r2SCAN+rVV10 shifted to the HSE06 gap predicts that K4NdEr3Se8 in R-3m has a refractive index n (λ → ∞) of 2.29, an ion-clamped dielectric constant of 5.23, a RI at 589 nm of 2.43, a birefringence Δn at long wavelengths of 0.128, a birefringence at a wavelength of 589 nm of 0.178 and a direct optical absorption onset E_onset at 1 μm⁻¹ of 3.39 eV. r2SCAN+rVV10 gives TlLaSiSe4 in P2_1/m a V_zz at the Tl nucleus of 5.70 ×10²¹ V/m², a thallium electric field gradient (EFG) asymmetry parameter of 0.16, a V_zz at the La nucleus of -8.14 ×10²¹ V/m², a lanthanum electric field gradient (EFG) asymmetry parameter of 0.97, an absolute value of eQV_zz/h at the lanthanum nucleus of 40.5 MHz and a highest zero-field quadrupole resonance frequency of the La nuclei of 7.80 MHz.